First-principles data

compound, theory, remark, result
Pmn21 Cu2ZnSiS4(010) on I-42m Zr3GeO8(101), r2SCAN+rVV10 with HSE06 band edges, -, VBO (film relative to the substrate) 2.58 eV; CBO (film relative to the substrate) -0.44 eV
LiTa3O8(110) with a HfS3(001) overlayer, r2SCAN+rVV10 with HSE06 band edges, -, VBO (film relative to the substrate) 0.97 eV; CBO (film relative to the substrate) -1.99 eV
Fd-3m Si(110) on I-42d CuAlSe2(110), r2SCAN+rVV10, not checked against measurements, VBO (film relative to the substrate) 0.27 eV; CBO (film relative to the substrate) -0.51 eV
P21/c Ca3WO6(001) on P63/mmc CuAlO2(10-10), r2SCAN+rVV10 with HSE06 band edges, -, VBO (film relative to the substrate) -1.77 eV; CBO (film relative to the substrate) -0.65 eV
CuGaSe2(101) with an AgGaS2(101) overlayer, r2SCAN+rVV10 with dielectric-dependent hybrid r2SCAN band edges, not checked against measurements, VBO (film relative to the substrate) -1.09 eV; CBO (film relative to the substrate) 0.24 eV
MgB9N(0001) with a ZnSiO3(100) overlayer, r2SCAN+rVV10 with HSE06 band edges, -, VBO (film relative to the substrate) -2.98 eV; CBO (film relative to the substrate) 0.21 eV
"CuAlSe2(110) with a CuInS2(110) overlayer, lattice match 2", r2SCAN+rVV10 with HSE06 band edges, -, VBO (film relative to the substrate) 0.00 eV
SiC2N4(110) with a Si(110) overlayer, r2SCAN+rVV10 with HSE06 band edges, -, VBO (film relative to the substrate) 2.30 eV; CBO (film relative to the substrate) -2.15 eV
MgSiN2(010) with a 4H SiC(11-20) overlayer, r2SCAN+rVV10 with HSE06 band edges, -, VBO (film relative to the substrate) 2.00 eV; CBO (film relative to the substrate) -0.44 eV
I-4 ZnGa2S4(100) on Pmc21 AlInN2(010) [wurtzite (10-10)], r2SCAN+rVV10 with HSE06 band edges, -, VBO (film relative to the substrate) -0.11 eV; CBO (film relative to the substrate) 0.94 eV
hexagonal GaN(0001)A with a hexagonal BN(0001) overlayer, r2SCAN+rVV10 with HSE06 band edges, -, VBO (film relative to the substrate) 2.20 eV; CBO (film relative to the substrate) 4.51 eV
cubic HfO2(110) with a ScAl3N4(010) [wurtzite (11-20)] overlayer, r2SCAN+rVV10 with HSE06 band edges, -, VBO (film relative to the substrate) 1.20 eV; CBO (film relative to the substrate) 0.80 eV